DFT results

One impact of a neutral 25 eV Ar atom on Si(100)-(2×1), with one H on each dimer atom, after adding 5.1 HF per nm² (incident along the normal, aimed at a point 0.1 Å from the highest Si atom, on a line that passes 1.17 Å from H 1.0 Å above the top and 1.29 Å from H 0.5 Å above the top, slab at 0 K) was studied in r2SCAN molecular dynamics (remark: not checked against measurements; a longer run might end differently; one trajectory, not a mean), where its number of the slab's bonds left broken (between the atoms that remain, after relaxing) equals 7 and its number of new bonds in the slab (between the atoms that remain, after relaxing) equals 6.